LDA gives cubic Nb₁₂SeS₃ (Fm3̄, cubic) (remark: doubtful: it includes the strain energy of another functional's geometry) a mixing enthalpy with respect to Pm3̄n Nb₃S and Pm3̄n Nb₃Se of 3.251 meV per atom.